Computed values

r2SCAN meta-GGA run on Ge at the coincidence interface of Cu(111) with Ta-terminated WC-type TaN(0001), most stable site, one solute atom per 0.66 nm², matched at 4:3 surface cells, rotated by 30°, TaN strained by -0.6% and -0.6% (remark: an idealized interface, with no sites tried inside the TaN) finished: shortest Ge-Cu distance from the solute = 2.37 Å, shortest Ge-Ta distance from the solute = 2.81 Å, Bader charge of the Ge solute = -0.35 e, Voronoi volume of the Ge solute = 12.5 Å³
harmonic transition-state theory on r2SCAN+rVV10//rev-vdW-DF2 run on the reaction Rh(Cp)* → Rh(cyclo[CCHCHCHCH])* + H* on Si-terminated MnP-type RhSi(011) (axes b < a < c) precovered with 15.2 Si per nm², 1.58 nm² cell (remark: the same calculation in rev-vdW-DF2 missed its lab check on clean surfaces' barriers; the surface itself rearranges; an adsorbed state may be short-lived) finished: log10 of the backward rate constant in s⁻¹ (300 °C, per site at unit coverages) = -5.7
HSE06-D3(BJ)//r2SCAN+rVV10 run on fluorine-terminated bixbyite-type In2O3(111) with a F surface density of 3.4 nm⁻², ligand transfer F* + Ga(NMe2)3 → NMe2* + GaF(NMe2)2, which hands NMe2 to a top In atom (originally bonded to 3 O and 3 F), 1.78 nm² surface cell (remark: r2SCAN+rVV10 missed its lab check on barriers; a higher saddle may lie on the way; its electronic state is in doubt; the product has a lower form; the reagent may bind far more strongly at the surface's O) finished: overall barrier (largest rise from any state to a later one, desorption included) = 4.45 eV
r2SCAN meta-GGA run on amorphous In-Ga-Zn oxide (In:Ga:Zn = 2:1:2), O atom (bonded to 2 In, 1 Ga and 1 Zn; 2.76 Å from the defect) at an O vacancy holding two H (charge 0; as two H on metals; the missing O was bonded to 2 In and 1 Zn; nearest metals Zn at 2.0 Å, In at 2.1 Å, Zn at 2.9 Å, In at 3.1 Å and Zn at 3.4 Å) (remark: not checked against measurements; a learned potential made the glass; includes a lasting rearrangement of the glass; with the core hole its sign may differ) finished: initial-state O 1s binding-energy shift (relative to its element's mean in the defect-free film) = 0.23 eV, initial-state O 1s binding-energy shift (relative to the same atom without the defect) = -0.10 eV
PBEsol ΔSCF on HSE06 geometries run on nitrided SiO2 layer on the basal faces of 4H-SiC, C atom (bonded to 1 H at 1.11 Å and 3 Si at 1.84 to 1.88 Å; bonded to the added H; 1.1 Å into the 4H-SiC from the interface at the C face (000-1) of 4H-SiC) at interstitial H (charge -1; 2.1 Å into the 4H-SiC from the interface at the C face (000-1) of 4H-SiC) in a stack (remark: atoms' shifts narrowly missed their lab check; one small model of the interface) finished: core-level C 1s binding-energy shift (relative to the mean line inside the 4H-SiC without the defect) = -0.50 eV, initial-state part of the C 1s shift (relative to the mean line inside the 4H-SiC without the defect) = -0.79 eV, final-state (screening) part of the C 1s shift (relative to the mean line inside the 4H-SiC without the defect) = 0.29 eV
HSE06 on r2SCAN geometries run on a-InZnO (In:Zn = 2:1), O atom (neighbours Zn at 1.87 Å (which has 4 O), Zn at 1.90 Å (4 O), Zn at 1.92 Å (4 O); 3.44 Å from the defect) at an O vacancy holding one H (charge -1; as H on metal; the missing O was bonded to 3 In; nearest metals In at 1.8 Å, In at 2.0 Å, In at 3.0 Å, In at 3.5 Å and Zn at 3.5 Å) (remark: such values missed their lab check; a learned potential made the glass; it may ionize in a larger cell; metals trap two of the electrons, and in HSE06 such forms are almost never as stable as charge +1; includes a lasting rearrangement of the glass) finished: quadrupole coupling C_Q of ¹⁷O = 4.62 MHz, field-gradient asymmetry η = 0.64
r2SCAN meta-GGA run on hafnium substituting for indium near the interface of amorphous HfO2 on amorphous In2O3, 3.0 Å from interface 1 in a-In2O3, coordinated by 6 O (remark: one site in one model; one charge is only metastable; the glass itself may hold the carrier) finished: transition level above valence band of amorphous In2O3 (+2/+1) = -0.23 eV
r2SCAN meta-GGA run on hafnium interstitial in amorphous Ti35Al15N50, geometry-optimized from the largest cavities, site average (remark: a learned potential made the glass) finished: Bader charge of Hf (at rest) = 2.19 e, Bader volume of Hf (at rest) = 11.8 Å³, magnetic moment of Hf (at rest) = 0 μB, distance from Hf to its nearest atom (at rest) = 2.09 Å
r2SCAN meta-GGA run on V_O near the SiO2/Si(001) interface, model 3, 0.4 Å from interface 1 on the amorphous SiO2 side (remark: one site in one model; shallow levels aren't counted) finished: stable charge across the gap of Si = 0.00 e
HSE06 hybrid DFT run on O vacancy near the amorphous SiO2/amorphous InGaZnO4 interface (model 2), 5.7 Å from interface 2 in a-SiO2, coordinated by 2 Si, E_F at the a-InGaZnO4 VBM, chemical potential referenced to O2 molecules (remark: one site in one model; a lower state of another sort isn't counted; not checked against measurements) finished: formation energy (charge +2) = 0.60 eV
rev-vdW-DF2 run on reaction CoCp(CO)2* → Co(cyclo[CCHCHCHCH])(CO)2* + H* on Si-terminated CoSi2(111) precovered with 6.1 Co per nm², surface cell area 1.49 nm² (remark: this method missed its lab check on clean surfaces' barriers) finished: energy of the transition state relative to the gas-phase reactant = -2.40 eV, energy of the transition state less that on the clean surface, both relative to the gas = -1.87 eV
r2SCAN meta-GGA run on Al3Ni2 (P-3m1, trigonal), vacancy-mediated migration of vanadium, Ni-site species + V_Ni pair, chemical-potential range cut off by elemental precipitation or spontaneous vacancies, stability against other compounds not imposed (remark: this method missed its lab check; an upper bound; diffusion in real samples may be far faster) finished: activation energy of diffusion with equilibrium vacancies (Ni-rich) = 3.94 eV, activation energy of diffusion with equilibrium vacancies (Al-rich) = 2.34 eV